[DFT (PBE)] Sc4In3N7 [C2/m], neutral In vacancy (site 2 of 2), 28-atom cell (remark: doubtful: the moment doesn't fit the electron count, so bands are partly filled on this k-mesh): total spin magnetic moment of the cell = 2.029 Bohr magnetons, largest atomic spin magnetic moment = 0.224 Bohr magnetons
[PBEsol+D3] rhombohedral CuHFCl [R3m, #160], Pb-on-Cu substitution, -1% biaxial strain in the (0001) plane (indexed on the ordered cell), 1 in 8 (remark: doubtful: the moment doesn't fit the electron count, so bands are partly filled on this k-mesh): total spin magnetic moment of the cell = 0.778 Bohr magnetons, largest atomic spin magnetic moment = 0.145 Bohr magnetons
[PBE+D3(BJ)] trigonal In₄Se₃S [P3m1, #156], Si-on-In substitution (site 3 of 4), 1 out of 16 (remark: doubtful: the moment doesn't fit the electron count, so bands are partly filled on this k-mesh): total spin magnetic moment of the cell = 0.781 Bohr magnetons, largest atomic spin magnetic moment = 0.051 Bohr magnetons
[revPBE] tetragonal KAuF₄ (potassium tetrafluoroaurate) [I4/mcm, #140], O-on-F substitution, 1 out of 16: total spin magnetic moment of the cell = 1 Bohr magnetons, largest atomic spin magnetic moment = 0.813 Bohr magnetons
[DFT-LDA] InBiS₃, Ge-on-In substitution in a sheet, 1 out of 7: total spin magnetic moment of the cell = 1 Bohr magnetons, largest atomic spin magnetic moment = 0.240 Bohr magnetons
[DFT (PBEsol)] triclinic SnCuF₆ [P1̄, #2], neutral Cu-site vacancy, 32-atom simulation cell: total spin magnetic moment of the cell = 5 Bohr magnetons, largest atomic spin magnetic moment = 1.042 Bohr magnetons
[r2SCAN meta-GGA] tetragonal BaSrTi₂O₆ (BST50) [P4mm, #99], N-on-O substitution (site 4 of 4), 4.17% N substitution: total spin magnetic moment of the cell = 1 Bohr magnetons, largest atomic spin magnetic moment = 0.467 Bohr magnetons
[PBEsol+D3(BJ)] orthorhombic AlGaN₂ [Pmn2₁, #31], O-on-N substitution (next to 3 Al and 1 Ga), 1 out of 16: total spin magnetic moment of the cell = 0.926 Bohr magnetons, largest atomic spin magnetic moment = 0.296 Bohr magnetons
[revPBE+D3(BJ)] monoclinic Ge₃Si₃N₈ [Pm, #6], Sb-on-Si substitution (site 3 of 3), 1 out of 6 (remark: doubtful): total spin magnetic moment of the cell = 0.500 Bohr magnetons, largest atomic spin magnetic moment = 0.235 Bohr magnetons
[SCAN] WO3 [P4/nmm], neutral H interstitial, 32-atom cell: total spin magnetic moment of the cell = 1 Bohr magnetons, largest atomic spin magnetic moment = 0.380 Bohr magnetons
[PBE+D3(BJ)] tetragonal SnF₄ (tin(IV) fluoride) [I4/mmm, #139], Al-on-Sn substitution, 1 out of 5: total spin magnetic moment of the cell = 1 Bohr magnetons, largest atomic spin magnetic moment = 0.241 Bohr magnetons
[r2SCAN meta-GGA] wolframite-type indium niobate, neutral In-on-Nb antisite defect, 24-atom simulation cell: total spin magnetic moment of the cell = 2 Bohr magnetons, largest atomic spin magnetic moment = 0.623 Bohr magnetons
[DFT (PBEsol)] monoclinic In₂GeSiO₇ [Cm, #8], N-on-O substitution (site 4 of 5), 1 out of 21: total spin magnetic moment of the cell = 1 Bohr magnetons, largest atomic spin magnetic moment = 0.562 Bohr magnetons
[r²SCAN+rVV10] orthorhombic Sn₃HfO₈ [C222, #21], neutral Sn-site vacancy (site 2 of 2), 36-atom simulation cell: total spin magnetic moment of the cell = 4 Bohr magnetons, largest atomic spin magnetic moment = 0.815 Bohr magnetons
[LAK] cubic PtNa₂H₆ [Fm3̄m, #225], Pb-on-Na substitution, 1 out of 8 (remark: doubtful): total spin magnetic moment of the cell = 0.333 Bohr magnetons, largest atomic spin magnetic moment = 0.030 Bohr magnetons
[DFT-LDA] B2NP [R3m], neutral P vacancy, 28-atom cell: total spin magnetic moment of the cell = 1 Bohr magnetons, largest atomic spin magnetic moment = 0.319 Bohr magnetons